NaAgNpCl6 (P-31c, no. 163)
functional: r2SCAN+U
electrons per atom (filled shells, Ag 4d): 9.9
band centre from the valence band top (filled shells, Ag 4d): -1.30 eV
electrons per atom (filled shells, Np 6d): 2.1
electrons per atom (filled shells, Np 5f): 3.8
band centre from the valence band top (filled shells, Np 5f): -1.20 eV
electrons per atom (filled shells, Cl 3p): 5.4

Sc2Se3 (P-1, no. 2)
functional: r2SCAN
electrons per atom (filled shells, Sc 3d): 1.6
electrons per atom (filled shells, Se 4p): 4.7
band centre from the valence band top (filled shells, Se 4p): -2.36 eV

La5CuPb3 (P63/mcm)
functional: r2SCAN
electrons per atom (filled shells, La 5d): 2.1
band centre from the Fermi level (filled shells, La 5d): -1.53 eV
electrons per atom (filled shells, La 4f): 0.1
band centre from the Fermi level (filled shells, La 4f): -1.19 eV
electrons per atom (filled shells, Cu 3d): 9.7
band centre from the Fermi level (filled shells, Cu 3d): -3.16 eV

BaCaMgAsP (Cmc21)
functional: r2SCAN+rVV10
electrons per atom (filled shells, P 3p): 5.0
band centre from the valence band top (filled shells, P 3p): -1.62 eV

La2Pd5Zn3 (Ibam, no. 72)
functional: r2SCAN
electrons per atom (filled shells, La 5d): 2.2
band centre from the Fermi level (filled shells, La 5d): -2.77 eV
electrons per atom (filled shells, La 4f): 0.2
band centre from the Fermi level (filled shells, La 4f): -2.33 eV
electrons per atom (filled shells, Pd 4d): 9.4
band centre from the Fermi level (filled shells, Pd 4d): -3.17 eV

La2MgIr3P4 (P-4m2, no. 115)
functional: r2SCAN
electrons per atom (filled shells, P 3p): 3.6
band centre from the Fermi level (filled shells, P 3p): -4.51 eV

LaInS3 (P21/m, no. 11)
functional: r2SCAN
electrons per atom (filled shells, S 3p): 4.7
band centre from the valence band top (filled shells, S 3p): -1.99 eV

K2BaZn3F12 (R-3m, no. 166)
functional: r2SCAN
electrons per atom (filled shells, K 3p): 6.0
band centre from the Fermi level (filled shells, K 3p): -10.40 eV
electrons per atom (filled shells, Ba 5p): 5.9
band centre from the Fermi level (filled shells, Ba 5p): -9.00 eV
electrons per atom (filled shells, Zn 3d): 9.7
band centre from the Fermi level (filled shells, Zn 3d): -4.38 eV